DFT results

compound & space group & functional & mean atomic volume [Å3/atom] \\
\hline
Ag3SnGe4P6 & I-42m & r²SCAN & 20.7 \\
potassium iridium antimonide (KIr$_{4}$Sb$_{12}$) & Im$\bar{3}$, No. 204 & r2SCAN+rVV10 & 24.1 \\